DFT-PBEsol gives the Sr-Pd-Bi compound SrPd₂Bi (space group Pna2₁) a volume of 22.9 Å³ per atom.